Computed values

CaLaS<sub>2</sub> (space group R-3m) (lattice parameters set to CaYS<sub>2</sub> values) was studied in DFT-r2SCAN, where its DOS near E<sub>F</sub> (about ±0.2 eV) equals 0.344 states/eV per atom, its Fermi velocity averaged over the Fermi surface equals 6.229 10⁵ m/s, its ħω_p (directional average) equals 4.419 eV, its free-carrier plasma energy in the ab plane equals 4.655 eV, its free-carrier plasma energy in the c direction equals 3.903 eV and its directionally averaged resistivity–mean free path product equals 17.61 10⁻¹⁶ Ω m². Within DFT-HSE06, Nb4Ag3 (space group P6/mmm) is found to have a B<sub>0</sub> of 158 GPa. Pb5STe4 (space group R3m) was studied in HLE17, where its effective mass of electrons equals 0.56 mₑ. Within DFT-HSE06, Ta<sub>4</sub>CSb<sub>2</sub>P (space group P-3m1) is found to have a calculated energy gap of 0.00 eV. TiNb<sub>3</sub>B<sub>4</sub> (space group Cm) was studied in DFT-HSE06 (remark: without LO-TO splitting), where its highest Γ-point phonon frequency equals 669 cm⁻¹. vanadium(IV) sulfide (VS<sub>2</sub>) (space group R3m) was studied in DFT (LDA), where its calculated energy gap equals 0.00 eV. YAgSn<sub>2</sub>S<sub>4</sub> (space group P2/m) (+2% [001] uniaxial strain) was studied in DFT-r2SCAN (remark: without LO-TO splitting), where its highest Γ-point phonon frequency equals 279 cm⁻¹. Within DFT-r2SCAN, CdZn2S3 (space group Cc) (at 2 GPa) is found to have a unit cell dimension a of 6.727 Å, a lattice parameter b of 11.71 Å, a unit cell dimension c of 6.698 Å, a ρ of 4.521 g/cc, a mean nearest-neighbor separation of 2.345 Å and a d<sub>min</sub>(Zn–first shell) of 2.307 Å. CaAg2Ga3 (space group P6/mmm) was studied in WC, where its calculated energy gap equals 0.00 eV. SrMg<sub>5</sub>As<sub>4</sub> (space group P-3m1) was studied in DFT-r2SCAN, where its elastic constant C<sub>13</sub> equals 27.01 GPa, its elastic constant C<sub>33</sub> equals 99.93 GPa, its elastic constant C<sub>44</sub> equals 31.60 GPa, its Poisson's ratio (Hill) equals 0.269, its longitudinal wave velocity of the polycrystalline aggregate equals 5.134 km s⁻¹ and its speed of sound (shear waves, polycrystal) equals 2.888 km s⁻¹. Within DFT-r2SCAN, rhombohedral PrNiO<sub>3</sub> is found to have a DOS near E<sub>F</sub> (about ±0.4 eV) of 0.655 states/eV per atom, a spin polarization near E<sub>F</sub> of 99.93 % and a maximum local spin moment of 1.678 μB. Within RS-DDH, CaGa2Sb2O7 (space group R32) is found to have a calculated energy gap of 5.26 eV.